Computed values

We ran LAK on r2SCAN geometries on an O atom (bonded to 1 In and 2 Ga at 1.82 to 2.31 Å) in amorphous InGaZnO4 quenched at 270 K/ps (pristine structure from quench run 5) (remark: such values missed their lab check; a learned potential made the glass) and found that its ¹⁷O quadrupole coupling C_Q (eQV_zz/h) is -3.81 MHz.